Relaxed structures from a DFT study of the gas-phase protolysis MoO(NH2)Cl3 + NH3 → MoO(NH2)2Cl2 + HCl

They can include metastable forms and fragments. Learned potentials proposed many of the starting structures.

The reactants' complex (3 Cl, 5 H, 1 Mo, 2 N and 1 O atoms, singlet), relaxed in ωB97X-D3(BJ):
12
pbc="F F F"
Mo 0.013 -0.444 -0.069
Cl -2.285 -0.075 0.04
Cl 0.138 0.751 2.073
Cl 2.255 0.136 -0.34
N 0.176 -1.994 0.991
H 0.254 -1.928 1.999
H 0.194 -2.941 0.632
O -0.07 -1.225 -1.521
N -0.153 1.681 -0.891
H -1.038 1.849 -1.358
H -0.109 2.266 -0.058
H 0.624 1.924 -1.498
